r2SCAN+rVV10 gives the band of the scissor of CH2 bonded to C and N (mixed with the antisymmetric deformation of CH3 bonded to C; one mode per cell) at the reacting site before the step O-Hf(NEtMe)(OH)2* + H2O → O-Hf(OH)3* + HNEtMe (earlier: Hf(NEtMe)4 binds at O-H and loses NEtMe as HNEtMe, then H2O replaces the grafted group's NEtMe with OH, releasing HNEtMe (twice)) on α-cristobalite SiO2(101) surface with 4.9 single silanol groups per nm² (1.6 nm² cell) (remark: such values missed their lab check in r2SCAN+rVV10) an ω_harm of 1470 cm⁻¹ and a harmonic vibrational frequency upon H-to-D isotopic substitution of 1060 cm⁻¹.